First-principles data

crystal & symmetry & functional & 2p orbital population per N atom (occupied states) & occupied N 2p band center relative to the valence band maximum [eV] \\
\hline
C17H12N2O & P-1 & r2SCAN+rVV10 & 3.5 & -3.58 \\